First-principles data

harmonic transition-state theory on rev-vdW-DF2 run on the reaction HCOOH* → HCO* + OH* on Rh(211) precovered with 5.6 Cl per nm², 1.07 nm² cell (remark: this method missed its lab check on clean surfaces' barriers; the barrier may be too high, as the path starts above the reactants' lowest state; the layer rearranges into a higher form than its reference, and a lower one may exist) finished: log10 of the forward rate constant in s⁻¹ (200 °C) = 2.0, log10 of the forward rate constant in s⁻¹ (300 °C) = 3.8, log10 of the forward rate constant in s⁻¹ (400 °C) = 5.0, log10 of the backward rate constant in s⁻¹ (300 °C, per site at unit coverages) = 7.0, log10 of the reaction probability per collision from the gas (300 °C, if the layer doesn't block it) = -8.2